{"compound": "wurtzite AlN", "space_group": "P63mc", "system": "interstitial H next to interstitial N, in its lowest form at each charge", "method": "DFT (r2SCAN)", "remark": "not checked against measurements", "relaxation volume (charge 0) [Å³]": 12.0, "slope of the formation energy with tensile biaxial strain in the (001) plane (charge 0) [meV/%]": -170, "slope of the formation energy with tensile strain under uniaxial stress along [100] (charge 0, minimum over orientations) [meV/%]": -86, "slope of the formation energy with tensile strain under uniaxial stress along [100] (charge 0, maximum over orientations) [meV/%]": -18}
{"compound": "B2 NiAl", "space_group": "Pm-3m", "system": "Zn on Ni's site", "method": "RPBE", "remark": "not checked against measurements", "relaxation volume [Å³]": 5.2, "slope of the formation energy with tensile biaxial strain in the (001) plane [meV/%]": -34, "slope of the formation energy with tensile strain under uniaxial stress along [100] [meV/%]": -10}
{"compound": "c-silicon", "system": "complex formed by a lattice vacancy and an interstitial oxygen atom, lowest-energy configuration for each charge state", "method": "DFT (r2SCAN)", "relaxation volume (charge 0) [Å³]": -13.3, "slope of the formation energy with tensile biaxial strain in the (001) plane (charge 0, minimum over orientations) [meV/%]": 1, "slope of the formation energy with tensile biaxial strain in the (001) plane (charge 0, maximum over orientations) [meV/%]": 302, "slope of the formation energy with tensile strain under uniaxial stress along [110] (charge 0, minimum over orientations) [meV/%]": 1, "slope of the formation energy with tensile strain under uniaxial stress along [110] (charge 0, maximum over orientations) [meV/%]": 146}
{"compound": "4H-silicon carbide", "system": "interstitial molybdenum atom, at the global minimum of its migration energy profile", "method": "DFT (PBEsol)", "remark": "a rival form or path lies close; not checked against measurements", "relaxation volume (charge +1, Fermi level at the valence band top) [Å³]": 14.3, "relaxation volume (charge +1, Fermi level at the conduction band bottom) [Å³]": 14.5}
{"compound": "monoclinic HfO2", "space_group": "P21/c", "system": "Br on O's site, in its lowest form at each charge", "method": "DFT (r2SCAN)", "remark": "not checked against measurements", "relaxation volume (charge +1, Fermi level at the valence band top) [Å³]": 5.9, "relaxation volume (charge +1, Fermi level at the conduction band bottom) [Å³]": 6.8, "slope of the formation energy with tensile biaxial strain in the (001) plane (charge +1, Fermi level at the valence band top) [meV/%]": -297, "slope of the formation energy with tensile strain under uniaxial stress along [100] (charge +1, Fermi level at the valence band top) [meV/%]": 4}
{"compound": "hexagonal lanthanum oxide", "system": "complex formed by nitrogen replacing oxygen and nitrogen replacing oxygen, lowest-energy configuration for each charge state", "method": "hybrid DFT (HSE06)", "remark": "the pair may not be bound; not checked against measurements", "relaxation volume (charge -2, Fermi level at the valence band top) [Å³]": 8.2, "relaxation volume (charge -2, Fermi level at the conduction band bottom) [Å³]": 6.5, "slope of the formation energy with tensile biaxial strain in the (001) plane (charge -2, Fermi level at the valence band top) [meV/%]": -163, "slope of the formation energy with tensile strain under uniaxial stress along [100] (charge -2, Fermi level at the valence band top, minimum over orientations) [meV/%]": -32, "slope of the formation energy with tensile strain under uniaxial stress along [100] (charge -2, Fermi level at the valence band top, maximum over orientations) [meV/%]": -25}
{"compound": "ZrSiO4", "space_group": "I41/amd", "system": "vacancy of O next to interstitial H, in its lowest form at each charge", "method": "hybrid DFT (HSE06)", "remark": "not checked against measurements", "relaxation volume (charge -3, Fermi level at the valence band top) [Å³]": 6.5, "relaxation volume (charge -3, Fermi level at the conduction band bottom) [Å³]": -6.7, "slope of the formation energy with tensile biaxial strain in the (001) plane (charge -3, Fermi level at the valence band top) [meV/%]": -49, "slope of the formation energy with tensile strain under uniaxial stress along [100] (charge -3, Fermi level at the valence band top, minimum over orientations) [meV/%]": -55, "slope of the formation energy with tensile strain under uniaxial stress along [100] (charge -3, Fermi level at the valence band top, maximum over orientations) [meV/%]": 8}
{"compound": "fluorite-type CoSi2", "space_group": "Fm-3m", "system": "Sn on Si's site", "method": "RPBE", "remark": "not checked against measurements", "relaxation volume [Å³]": 11.0, "slope of the formation energy with tensile biaxial strain in the (001) plane [meV/%]": -88, "slope of the formation energy with tensile strain under uniaxial stress along [100] [meV/%]": -27}